{"formula": "Ti2NbMn3", "sg": "#123", "case": "neutral Mn-on-Ti antisite (Mn_Ti), 24-atom cell, from the pure elements", "xc": "DFT-PBEsol", "remark": "doubtful", "defect formation energy [eV]": 0.63}
{"formula": "La6CuSe5", "sg": "#12", "case": "neutral Se-site vacancy (V_Se) (site 1 of 3), 36-atom cell, from the pure elements", "xc": "DFT-PBEsol", "defect formation energy [eV]": 4.71}
{"formula": "Li2Cd2PSb", "sg": "R3m", "case": "neutral Li vacancy (4-fold site), 24-atom cell, from the pure elements", "xc": "DFT-r2SCAN", "defect formation energy [eV]": 1.52}
{"formula": "PbVO3Cl", "sg": "Pnma", "case": "neutral Pb interstitial, 48-atom cell, from the pure elements", "xc": "TM", "remark": "doubtful: it includes the strain energy of another functional's geometry", "defect formation energy [eV]": 1.72}